Formula	Symmetry	Theory	Remark	ΔEf [eV/atom]
Al₂HfMoO₈	#8	DFT (PBEsol)	-	-2.78
WMoN	#10	DFT (PBE)	-	-0.17
ordered Zr₀.₅Ti₀.₅Ge₀.₅Si₁.₅	#5	SevenNet-l3i5 (machine-learned potential)	-	-0.51
TiVSi₄	#38	DFT (PBEsol)	doubtful: it includes the strain energy of another functional's geometry	-0.51